DFT results

Crystal, Case, Method, d_min(O_ads-Re_surf) [angstrom]
H2O adsorbed on the clean Re(0001) surface, "molecular adsorption, coverage 0.95 nm⁻²", RPBE, 2.46